We ran HSE06 on C_i near the SiO2/4H-SiC interface on the polar c-plane faces (3.3 Å into the amorphous SiO2 from interface 1, the Si face, (0001), of 4H-SiC against SiO2, bonded to 1 O + 1 Si at charge +2, bonded to 1 O + 2 Si at charge -2) (remark: one site in one model) and found that its integrated spin density in charge state -2 is 0.00 μ_B, its d_min of the C atom (bond to O, q = -2) is 1.435 Å and its IAO-based partial atomic charge on C at total charge -2 is -0.81 e.
We ran HSE06 on V_O + H near the interface of a-Al2O3 on a-InGaZnO4 (0.4 Å into the amorphous Al2O3 from interface 2) (remark: one site in one model; the passivant doesn't stay bonded at the defect) and found that its integrated spin density in charge state +2 is 1 μ_B, its d_min of the H atom (bond to O, q = +2) is 0.985 Å, its IAO-based partial atomic charge on H at total charge +2 is 0.38 e and its largest Hirshfeld-projected spin on any one atom, an In atom, charge state +2 is 0.37 μ_B.
We ran HSE06 on an O vacancy with added 2 H near the interface of amorphous SiO2 on amorphous InGaZnO4 (model 2) (3.2 Å into the amorphous InGaZnO4 from interface 1) (remark: one site in one model; the passivant doesn't stay bonded at the defect) and found that its integrated spin density in charge state +3 is 1 μ_B and its largest Hirshfeld-projected spin on any one atom, an Ga atom, charge state +3 is 0.49 μ_B.
We ran HSE06 on interstitial H near SiO2-covered polar faces of GaN (3.4 Å into the amorphous SiO2 from interface 2, the N face, (000-1), of GaN against SiO2, bonded to 1 O at charge +1, bonded to 1 Ga at charge -1) (remark: one site in one model) and found that its integrated spin density in charge state +1 is 0.00 μ_B, its d_min of the H atom (bond to O, q = +1) is 0.970 Å and its IAO-based partial atomic charge on H at total charge +1 is 0.44 e.
We ran HSE06 on a Si vacancy near the interface of SiO2 on Si(001) under 1.5% biaxial tension (7.6 Å into the Si from interface 1, at a site bonded to 4 Si) (remark: one site in one model) and found that its integrated spin density in charge state +2 is 0.00 μ_B and its d_min(Si–Si) across the vacancy, q = +2 is 3.24 Å.